Computed values

r²SCAN+rVV10 predicts that undoped tetragonal ZrO$_{2}$ (P42/nmc) with charge-uncompensated vacancies on 1.56% of O sites (pseudomorphic to the polar phase's (111) plane biaxially strained by -2%, adopting its own minimum-energy orientation, Zr$_{32}$O$_{63}$ cell) has a mean net Bader charge of Zr of 2.66 e and a mean net Bader charge of O of -1.35 e.

r²SCAN on r²SCAN+rVV10 geometries predicts that a surface Mo atom (bonded to O and 10 Mo, and to 2 N of the adsorbate; 1.1 Å below the adsorbate-free surface's top heavy atom) beside intact adsorbed benzotriazole on O-covered Mo(110) (0.50 ML, threefold sites, 2×1) (adsorbate coverage of 0.89 per nm²) has a ground-state q$_{Bader}$(Mo) of 0.54 e and a Bader charge on core-ionised Mo, counting the hole's positive charge of 0.10 e.

HSE06 predicts that a S-for-O substitution in rhombohedral yttrium oxyfluoride (remark: a further charge may be stable; a charge may not be stable; the carriers may be the host's own) has a lower limit of the stable charge states of -3 e.

HSE06 on r²SCAN+rVV10 geometries predicts that layered hexagonal (held flat) AlN with Be on 12.5% of the cation sites and Si on 12.5% of the cation sites (stress-free, one quasi-random Al36Be6Si6N48 cell) (remark: not checked against measurements) has a valence-band-edge shift from the wurtzite phase, referenced to the anions of 0.86 eV and a shift of the conduction band minimum from its wurtzite-phase value, referenced to the anions of 0.10 eV.

r²SCAN on r²SCAN+rVV10 geometries gives a C atom (in C2H6N; bonded to 3 H and N; one of 2 alike) of the adsorbed product of the step SiMe3(NMe2) → SiMe3* + NMe2* on bare TiN(100) (coverage 0.86 per nm²) (remark: the product may have lower forms; the hole is probably overscreened in this small cell) a Bader charge on core-ionised C, counting the hole's positive charge of -0.74 e and an adsorbate Bader electron gain in the core-hole state (overstates charge transfer) of 0.55.

scalar-relativistic r²SCAN gives a pair of neutral Na and Se atoms in vacuum (lowest potential curve found, separated-atom asymptote set to zero) (remark: not checked against measurements) a pair potential V(r) at r = 1.1 Å of 39.42 eV, a pair potential V(r) at r = 1.2 Å of 26.60 eV, a pair potential V(r) at r = 1.3 Å of 18.27 eV, a pair potential V(r) at r = 1.4 Å of 12.52 eV, a pair potential V(r) at r = 1.5 Å of 8.375 eV and a pair potential V(r) at r = 1.6 Å of 5.306 eV.

B2GP-PLYP-D3(BJ)//ωB97X-D3(BJ) gives gaseous CFBrI2 (name: bromofluorodiiodomethane) (remark: not checked against measurements) an IP_ad (cation rearranges during geometry optimization) of 9.21 eV, an electron affinity (vertical) of 1.00 eV, an AEA of 1.78 eV and an anion VDE of 2.56 eV.

HSE06 (partly with r²SCAN force constants) + T-matrix and Boltzmann transport gives a P-for-Al substitution in sapphire (alumina) (neutral defects, 1 × 10²⁰ cm⁻³, 300 K, RTA) (remark: the same calculation in r2SCAN missed its lab check) a 50% accumulation frequency of the lattice thermal conductivity of 4.1 THz and a Λ$_{ph}$ at 50% cumulative κ$_{ph}$ of 58 nm.

ωB97M-V/SMD//B3LYP-D4 with no outer waters gives the aqueous conversion of [Ce(NO3)(H2O)8]²⁺ (capped square antiprismatic, doublet, ligand bound by 1 O) to [Ce(NO3)(H2O)7]²⁺ (capped square antiprismatic, doublet, ligand bound by 2 O) (balanced by liquid water; ligand, in any protonation state: nitrate) (remark: not checked against measurements) a change in standard Gibbs free energy at 25 °C of -13.2 kJ mol⁻¹.

PBE0-D3(BJ)//ωB97X-D3(BJ) gives the gas-phase dissociative ionization e⁻ + Ni(CO)3(NCMe) → Ni(CO)2(NCMe) + CO⁺ + 2 e⁻ (NCMe: acetonitrile) (remark: not checked against measurements) a 0 K thermochemical limit for the reaction of 15.03 eV.

harmonic transition-state theory on rev-vdW-DF2 predicts that the reaction AlCpI2* → AlCpI* + I* on Al/Co-terminated CoAl(110) (remark: this method missed its lab check on barriers; a bond is so stretched that an adsorbate may be little more than its pieces; close to its periodic image, so may depend on the cell's size; the barrier may be far too high, as the path may not begin at the reactant's lowest pose; no saddle was found on the path) has a log10(k$_{1}$/s⁻¹), forward step, T = 200 °C of 8.3, a log10(k$_{1}$/s⁻¹), forward step, T = 300 °C of 9.3 and a log10(k$_{1}$/s⁻¹), forward step, T = 400 °C of 9.9.

a collision-limit estimate on r²SCAN-D4//PBE0-D3(BJ) predicts that the gas-phase reaction TiCl4(thf) → TiCl4 + THF (thf: tetrahydrofuran) (remark: not checked against measurements; at the collision or kT/h limit) has a log10 of an upper bound on the high-pressure rate constant in s⁻¹ at 300 °C of 13.1.